{"formula": "Ra7Ti8O24", "sg": "No. 221", "xc": "r2SCAN+rVV10", "remark": "the magnetic order is undecided", "maximum on-site magnetic moment [μB]": 0.12, "magnetic polarization J [T]": 0.04, "Fermi-level spin polarization magnitude [%]": 94, "energy of the lowest non-ferromagnetic order relative to the ferromagnetic state [meV per magnetic atom]": 2}
{"formula": "Ag2CuPO4", "sg": "No. 1", "xc": "r2SCAN", "lowest formation energy of an A_B + B_A antisite defect pair [eV]": 0.60}
{"formula": "Li7Ni8CuBi8", "sg": "No. 225", "xc": "r2SCAN+rVV10", "theoretical VBM–CBM gap [eV]": 0.00}
{"formula": "Pd3AsSe2S3", "sg": "No. 19", "xc": "r2SCAN", "bulk elastic modulus [GPa]": 58}